We ran r2SCAN on the NbPtSi/InAlP2(001) interface and found that its interface energy is 1.17 J/m².